MnCo2Ga3 [P4/mmm, #123] was studied in r2SCAN, where its volume equals 12.4 Å^3/atom. Zr4ON [I4_1md, #109] was studied in r2SCAN, where its enthalpy of formation equals -1.67 eV per atom. Bi7OsSb24S48 [P1, #1] was studied in r2SCAN+rVV10, where its modulus of rigidity equals 17 GPa and its Young's modulus E equals 42 GPa. Y7Al24CrO48 [C2, #5] was studied in r2SCAN, where its enthalpy of formation equals -3.38 eV per atom. Within HSE06, ZnBe3Te4 [I-42m, #121] is found to have a theoretical minimum direct band gap of 2.73 eV. Within r2SCAN, Mg2Rh3Si [Cmmm, #65] is found to have an enthalpy of formation of -0.77 eV per atom. The (10-11) facet of Ni3Si4 [R-3m, #166] (non-spin-polarized) was studied in r2SCAN, where its surface formation energy equals 1.55 J/m2. La4Bi2Te [I-42d, #122] was studied in r2SCAN, where its magnetic moment per atom equals 0.00 μB/atom. SrMg6Zn3 [C2/m] was studied in r2SCAN+rVV10, where its bulk modulus B0 equals 44 GPa. Na4ThMo4O16 [I4_1/a, #88] was studied in r2SCAN, where its theoretical band gap equals 4.35 eV. The (100) surface of Ta4Fe4Si7 [I4/mmm] was studied in r2SCAN, where its r2SCAN-calculated hydrogen adsorption energy ΔE_H equals -1.02 eV. A N substitutional on O in AsIO5 [Cc, #9] was studied in the study of a defect in DD-RSH-CAM (with r2SCAN's lattice and size correction), where its donor ionisation energy EC − ED calculated with DD-RSH-CAM equals 3.35 eV, its defect acceptor level above the VBM (DD-RSH-CAM) equals 3.19 eV and its DD-RSH-CAM energy separation between the deepest defect level and the nearer of the VBM and CBM equals 2.25 eV. Within r2SCAN, the (01-12) surface of RaSr7Al12O24Se2 [R3m] (remark: may be polar) is found to have a surface formation energy of 1.22 J/m2. Within the study of a defect (r2SCAN, against HSE06's band edges), Zr on Mo's site in BaMo3O10 [P21/c] is found to have a defect formation energy E_f (EF at midgap, most favorable chemical potentials) of 3.52 eV. pyroxene-type BiGaO3 was studied in r2SCAN, at 300 K with vibrations, where its mean atomic volume at T = 300 K (r²SCAN, lattice vibrations included) equals 14.03 Å^3/atom. La3Ga5ZrO14 [P321] was studied in r2SCAN with spin-orbit coupling, ΔSCF scaled to measurement, where its position of the A absorption band of Bi³⁺ equals 4.296 eV. Within r2SCAN, ScMo [Fd-3m, #227] is found to have a volume of 18.1 Å^3/atom. Within r2SCAN, the (001) facet of ZrZn2Sn [P4/mmm, #123] is found to have a surface formation energy of 1.22 J/m2. HgZn2S3 [Cc, #9] (face: (0 1 0), atoms: as cut) was studied in a search for surface states (r2SCAN+rVV10), where its theoretical electronic gap of the surface equals 1.26 eV. Sc5Ni4Si6 [Immm, #71] was studied in PBEsol, where its enthalpy of formation equals -0.92 eV per atom. Within r2SCAN, Mn2Pd3 [C2/m, #12] is found to have a largest site-resolved magnetic moment of 4.00 μ_B, a magnetization of 0.00 T, a modulus of the electron spin polarization P(EF) of 0.00 % and an E(lowest non-FM order) − E(FM) of -139 meV per magnetic atom. Experiment gives Mn2Pd3 (phase not stated) an ordered moment of 4.3 μB (for Mn, neutron diffraction). The (110) facet of fluorite-type platinum dialuminide [Fm-3m, #225] was studied in r2SCAN, where its vacuum work function equals 4.58 eV. The (100) surface of CaHf4N6 [C2/m] was studied in r2SCAN (remark: may be polar), where its surface formation energy equals 2.13 J/m2. Within r2SCAN, La2IrPd3Ge4 [P-4m2, #115] is found to have a modulus of rigidity of 38 GPa and a Young's modulus E of 104 GPa.